| compound | space group | method | remark | bulk/shear modulus ratio | speed of sound (longitudinal) [km/s] | v_t [km/s] | average speed of sound [km/s] | θ_D [K] | amorphous limit of the lattice thermal conductivity [W/(m·K)] |
|---|---|---|---|---|---|---|---|---|---|
| Sr3Ag2Zn4 | C2/m | r2SCAN | metallic, and in good metals electrons carry most of the heat | 2.96 | 3.29 | 1.59 | 1.79 | 180 | 0.41 |
| palladium platinum boride Pd3PtB | No. 71 | r2SCAN | metallic, and in good metals electrons carry most of the heat | 4.63 | 4.40 | 1.80 | 2.04 | 253 | 0.78 |
| Nb6RhAl intermetallic | No. 200 | r2SCAN | metallic, and in good metals electrons carry most of the heat | 2.19 | 6.07 | 3.23 | 3.61 | 416 | 1.0 |
| C7H9N2NaO6 | No. 2 | r²SCAN+rVV10 | - | 2.28 | 4.68 | 2.46 | 2.75 | 392 | 1.2 |
| calcium antimonide Ca5Sb3 | No. 193 | r²SCAN+rVV10 | metallic, and in good metals electrons carry most of the heat | 1.40 | 4.54 | 2.74 | 3.03 | 289 | 0.57 |
| Hg2GeSiAs4 | No. 82 | r²SCAN+rVV10 | - | 2.06 | 4.03 | 2.19 | 2.44 | 250 | 0.56 |
| C21H21OP | No. 146 | r²SCAN+rVV10 | - | 3.04 | 3.59 | 1.72 | 1.93 | 272 | 0.88 |
| ordered Zr0.5Ti0.5Sb | No. 4 | r2SCAN | metallic, and in good metals electrons carry most of the heat | 1.88 | 4.99 | 2.78 | 3.10 | 333 | 0.76 |
| Nb2Mn3Ir intermetallic | No. 194 | r2SCAN | metallic, and in good metals electrons carry most of the heat | 1.57 | 5.48 | 3.22 | 3.57 | 432 | 1.1 |
| La6SiAs2Se3 | No. 12 | r²SCAN+rVV10 | metallic, and in good metals electrons carry most of the heat | 1.73 | 4.59 | 2.62 | 2.92 | 282 | 0.58 |
| Mg2Ni3Ir intermetallic | No. 166 | r2SCAN | metallic, and in good metals electrons carry most of the heat | 2.03 | 5.47 | 2.99 | 3.33 | 416 | 1.1 |
| manganese gold telluride MnAuTe4 | No. 10 | r²SCAN+rVV10 | metallic, and in good metals electrons carry most of the heat | 1.51 | 2.81 | 1.67 | 1.85 | 182 | 0.37 |
| RbNa5Be8O11 | P-1 | r2SCAN | - | 1.81 | 6.75 | 3.81 | 4.23 | 571 | 1.6 |
| Zr2AlSe | Cmcm | r2SCAN | metallic, and in good metals electrons carry most of the heat | 1.94 | 5.45 | 3.01 | 3.36 | 368 | 0.87 |
| elpasolite Cs2NaLuCl6 | Fm-3m | r²SCAN+rVV10 | - | 1.69 | 3.44 | 1.98 | 2.20 | 212 | 0.43 |
| Tb2Tl intermetallic | No. 59 | r2SCAN | metallic, and in good metals electrons carry most of the heat | 2.14 | 3.04 | 1.63 | 1.82 | 178 | 0.38 |